DFT results

compound & system & method & remark & result \\
\hline
S interstitial at the asymmetric 70° (10 $\bar{6}$ $\bar{4}$ 1)/(8 $\bar{6}$ $\bar{2}$ $\bar{9}$) grain boundary in hcp Ru & 76 sites prescreened with a machine-learned potential, this one at rank 25 from the most stable, 0.99 solute atoms per square nanometre & LAK + Landauer transport & the same calculation in r2SCAN missed its lab check on pure metals' clean boundaries & specific resistance added to the clean boundary's 0.096 fΩ m²; specific resistance 0.861 fΩ m²; mean electron reflection probability (incident from the (10 -6 -4 1) grain) 54.9 %; mean electron reflection probability (incident from the (8 -6 -2 -9) grain) 60.3 %; Landauer conductance per area 0.6694 ×10¹⁵ S/m² \\
Ag substituting for Al at the Σ3 (112)[1-10] symmetric tilt grain boundary in CsCl-type RuAl & 1.15 solute atoms per nm² & r2SCAN + Landauer transport & this method missed its lab check on pure metals' clean boundaries; a lower, rearranged form isn't counted; may not be converged & specific resistance added to the clean boundary's 0.085 fΩ m²; specific resistance 0.741 fΩ m²; mean electron reflection probability 50.2 %; Landauer conductance per area 0.6776 ×10¹⁵ S/m² \\
chlorine-containing Σ = 3 (112)[1$\bar{1}$0] symmetrical tilt boundary in face-centred cubic Ir & Ir-site substitution, solute areal density 5.52 nm⁻² & PBEsol + Landauer transport & the same calculation in r2SCAN missed its lab check on pure metals' clean boundaries; may not be converged & specific resistance added to the clean boundary's 0.23 fΩ m²; specific resistance 0.793 fΩ m²; mean electron reflection probability 61.5 %; Landauer conductance per area 0.7757 ×10¹⁵ S/m² \\
C on Si sites of the (131) twin boundary in the C54 polymorph of TiSi$_2$ & 2.74 solute atoms per nm², with a the shortest axis and c the longest & LAK + Landauer transport & the same calculation in r2SCAN missed its lab check on pure metals' clean boundaries; may not be converged & specific resistance added to the clean boundary's 0.070 fΩ m²; specific resistance 1.98 fΩ m²; mean electron reflection probability 55.4 %; Landauer conductance per area 0.2802 ×10¹⁵ S/m² \\